Simulation summary

[HSE06+D3] trigonal Ca2SBr2 (space group P-3m1, no. 164): magnetic moment = 0.00 μB per atom
[r2SCAN+rVV10] monoclinic La4Cu2O (space group C2/m, no. 12): volume = 24.2 Å³ per atom
[G₀W₀@r2SCAN (with r2SCAN's spin-orbit coupling added)] SrTeO4 (space group Pbcn): theoretical least direct gap by G0W0 with spin-orbit coupling = 5.44 eV, theoretical excess of the least direct gap over the band gap by G0W0 with spin-orbit coupling = 0.01 eV
[r²SCAN] Ba6Bi6O17 (space group Immm), (011) surface: surface energy = 0.24 J/m²
[r2SCAN+rVV10] tetragonal zirconium(IV) oxide: bulk modulus = 196 GPa; vs measured: ZrO2 (ZrO2 type, 7-coordinated, P21/c): bulk modulus = 210 GPa
[phonons alone in PBEsol, at 300 K] inverse perovskite La3InO: mean free path of electrons at 300 K = 8.2 nm
[PBEsol, with HSE06's band energies] monoclinic BaCaBr4 (space group P2/c, no. 13): acoustic phonons' share of the electrons' resistance, to the nearest 5% = 0.00 %, momentum relaxation time of electrons = 8 fs, electron mobility from full matrix elements, along the best axis = 39 cm²/(V s), size of the Seebeck coefficient with 10¹⁸ electrons per cm³, by that model = 350 μV/K, electrons' density-of-states mass on HSE06's bands = 0.35 mₑ, acoustic phonons' share of the holes' resistance, to the nearest 5% = 0.00 %
[r²SCAN] orthorhombic RbLaF4 (space group Pnma, no. 62): magnetic moment = 0.00 μB per atom